Q: What does MVS give for FeNi2Te4 (space group C2/m) (+1% biaxial strain parallel to (100))?
A: The DOS near E_F (about ±0.2 eV) is 0.779 states/eV per atom, the spin polarization near E_F is -29.74 % and the largest local magnetic moment (spin contribution) is 2.511 μ_B.

Task: estimate the WC result for MgSn3N4 (space group I4/mmm).
Answer: DOS near E_F (about ±0.2 eV) 0.205 states/eV per atom

Q: What does r2SCAN give for Hf6AlGaP (space group P-6)?
A: The DOS near E_F (about ±0.2 eV) is 0.546 states/eV per atom.

Q: What does v2-sregTM give for FeCo3 (space group Pm-3m) (keeping the TiCo3 lattice)?
A: The DOS near E_F (about ±0.2 eV) is 0.724 states/eV per atom, the average Fermi velocity is 4.078 10⁵ m/s, the spin polarization near E_F is -60.37 % and the largest local magnetic moment (spin contribution) is 2.676 μ_B.

Q: What does HSE06 give for Ta3Rh (space group Cmcm)?
A: The DOS near E_F (about ±0.2 eV) is 0.458 states/eV per atom.

Task: estimate the r2SCAN result for Ta3Ir3Ge2Si (space group P-62m) (remark: doubtful: the average over energy may be far from the value at the Fermi level itself, and can even change the other way).
Answer: DOS near E_F (about ±0.2 eV) 0.783 states/eV per atom

Q: What does HSE06 give for Mo2Cr3C2 (space group C2/m) (ε = +2.4% along [100], all other strain components zero) (remark: doubtful: the average over energy may be far from the value at the Fermi level itself, and can even change the other way)?
A: The DOS near E_F (about ±0.2 eV) is 0.419 states/eV per atom.

Q: What does r2SCAN-L give for Cr6GaGe (space group Pm-3)?
A: The DOS near E_F (about ±0.2 eV) is 0.780 states/eV per atom.

Task: estimate the MGGAC result for hexagonal zirconium monoxide (+0.5% biaxial strain parallel to (0001)).
Answer: DOS near E_F (about ±0.2 eV) 0.024 states/eV per atom

Task: estimate the MS2 result for PbTe3 (space group P4/nmm).
Answer: DOS near E_F (about ±0.2 eV) 0.491 states/eV per atom

Task: estimate the revTPSS result for Nb2V3Fe (space group R-3m).
Answer: DOS near E_F (about ±0.2 eV) 0.924 states/eV per atom

Task: estimate the WC result for Y3RhAgPdGa3 (space group P-6).
Answer: DOS near E_F (about ±0.2 eV) 0.807 states/eV per atom

Q: What does optB86b-vdW give for Sc3Co2Al4 (space group P-6) (without spin polarization)?
A: The DOS near E_F (about ±0.2 eV) is 0.699 states/eV per atom.

Task: estimate the PBEsol result for Ta4Nb3W (space group P4/mmm) (uniaxial strain ∥ [100]: -0.8%).
Answer: DOS near E_F (about ±0.2 eV) 1.221 states/eV per atom, E(ε) − E(0) 0.777 meV per atom and σ (uniaxial, tension positive) -1.480 GPa

Task: estimate the r2SCAN result for Sc3Li4 (space group I4/mmm).
Answer: DOS near E_F (about ±0.2 eV) 1.002 states/eV per atom, Voigt–Reuss–Hill shear modulus 17.10 GPa, Young's modulus E in the Hill approximation 42.78 GPa, C11 50.96 GPa, C12 19.86 GPa and C13 20.20 GPa

Q: What does r2SCAN+D3(BJ) give for Mg4Au3Ga (space group R-3m)?
A: The DOS near E_F (about ±0.2 eV) is 0.269 states/eV per atom.

Q: What does PBEsol give for Ru2CoPt4Cu (space group P4/mmm) (-1.5% biaxial strain parallel to (001))?
A: The DOS near E_F (about ±0.2 eV) is 1.133 states/eV per atom, the spin polarization near E_F is -6.42 %, the largest local magnetic moment (spin contribution) is 1.817 μ_B, the magnetocrystalline anisotropy energy density (positive for an easy axis) is -1.403 MJ/m³, the atomic orbital magnetic moment (most magnetic element) is 0.040 μ_B and the E(ε) − E(0) is 8.009 meV per atom.

Task: estimate the r2SCAN result for PbGe3 (space group I-42d) (on the lattice of SnGe3).
Answer: DOS near E_F (about ±0.2 eV) 0.036 states/eV per atom

Q: What does mBEEF give for Pd2Se3 (space group R-3m) (at 1 GPa)?
A: The DOS near E_F (about ±0.2 eV) is 0.516 states/eV per atom.

Task: estimate the PBEsol result for SrPtNi4 (space group P-6m2).
Answer: DOS near E_F (about ±0.2 eV) 1.300 states/eV per atom, spin polarization near E_F -30.99 % and largest local magnetic moment (spin contribution) 0.370 μ_B

Task: estimate the r2SCAN result for Hf2NbAl (space group Cmcm).
Answer: DOS near E_F (about ±0.2 eV) 0.748 states/eV per atom

Task: estimate the PBEsol result for MoPt3Si5 (space group P3m1).
Answer: DOS near E_F (about ±0.2 eV) 0.508 states/eV per atom

Task: estimate the rev-vdW-DF2 result for VPtTe4 (space group P2/m) (keeping the TaPtTe4 lattice).
Answer: DOS near E_F (about ±0.2 eV) 0.603 states/eV per atom, spin polarization near E_F 48.49 % and largest local magnetic moment (spin contribution) 1.585 μ_B

Q: What does r2SCAN give for CuCdGe2As4 (space group I-4) (-2.4% biaxial strain in the (001) plane) (remark: doubtful: the average over energy may be far from the value at the Fermi level itself, and can even change the other way)?
A: The DOS near E_F (about ±0.2 eV) is 0.415 states/eV per atom.

Q: What does PBEsol give for Ca2Ir4InGe3 (space group P-4m2) (ε = -3.6% along [001], all other strain components zero) (remark: doubtful)?
A: The DOS near E_F (about ±0.2 eV) is 0.432 states/eV per atom.

Q: What does HISS give for YCoGa5 (space group P4/mmm)?
A: The DOS near E_F (about ±0.2 eV) is 0.218 states/eV per atom.

Task: estimate the HSE06 result for MgSnSe2 (space group P4/mmm).
Answer: DOS near E_F (about ±0.2 eV) 0.038 states/eV per atom

Q: What does PBEsol give for La2Cu2Cd (space group Immm)?
A: The DOS near E_F (about ±0.2 eV) is 0.775 states/eV per atom.

Task: estimate the r2SCAN result for YHf4Ni5 (space group P4/mmm).
Answer: DOS near E_F (about ±0.2 eV) 0.761 states/eV per atom

Task: estimate the PBEsol result for ordered Hf0.5Zr0.5IrCoTl (space group P-4m2).
Answer: DOS near E_F (about ±0.2 eV) 0.381 states/eV per atom, spin polarization near E_F 63.64 %, Voigt–Reuss–Hill shear modulus 57.23 GPa, Young's modulus E in the Hill approximation 155.6 GPa, C11 282.2 GPa and C12 108.5 GPa

Q: What does WC give for A15 V3Ga (space group Pm-3n)?
A: The DOS near E_F (about ±0.2 eV) is 1.817 states/eV per atom.

Q: What does r2SCAN give for MgSn2Sb2 (space group R-3m)?
A: The DOS near E_F (about ±0.2 eV) is 0.245 states/eV per atom, the Voigt–Reuss–Hill shear modulus is 25.20 GPa, the Young's modulus E in the Hill approximation is 63.58 GPa, the C11 is 88.58 GPa, the C12 is 28.93 GPa and the C13 is 27.12 GPa.